[hybrid DFT (HSE06)] BN (F4̄3m, no. 216), ruthenium in an interstitial position (Ruᵢ), atoms exchanged with reservoirs of the pure elements (remark: a lower state may be missing; not converged with the cell's size; a hybrid suits this metal reservoir poorly; not checked against measurements): charge-state 0 formation energy (E_F at the VB maximum) = 18.51 eV, charge-state -1 formation energy (E_F at the VB maximum) = 23.14 eV, charge-state -2 formation energy (E_F at the VB maximum) = 28.44 eV
[r2SCAN+rVV10 with HSE06 band edges + a hydrogenic model with r2SCAN's band mass] 3R-MoS2 (R3m), Sb on S's site, on the 3a site with 3 Mo neighbours at a mean 2.40 Å, in the growth that favours it most, with chemical potentials relative to the elements of -0.04 eV for Sb and -1.44 eV for S (remark: not converged with the cell's size; not checked against measurements): charge-state 0 formation energy (E_F at the VB maximum) = 1.26 eV
[r2SCAN+rVV10 with HSE06 band edges + a hydrogenic model with r2SCAN's band mass] InSb-I, fluorine in an interstitial position (Fᵢ), under the most favourable growth conditions for the dopant, Δμ_F = -3.65 eV relative to the elemental phase (remark: an unsure finite-size correction; a lower state may be missing; not checked against measurements): charge-state 0 formation energy (E_F at the VB maximum) = 1.18 eV
[r2SCAN with HSE06 band edges] ferroelectric orthorhombic HfO₂, tantalum in an interstitial position (Taᵢ), under the most favourable growth conditions for the dopant, Δμ_Ta = 0 eV relative to the elemental phase (remark: a lower state may be missing; not checked against measurements): charge-state +3 formation energy (E_F at the VB maximum) = -4.11 eV, charge-state +2 formation energy (E_F at the VB maximum) = -0.65 eV, charge-state +1 formation energy (E_F at the VB maximum) = 2.85 eV, charge-state 0 formation energy (E_F at the VB maximum) = 7.88 eV, charge-state -1 formation energy (E_F at the VB maximum) = 12.77 eV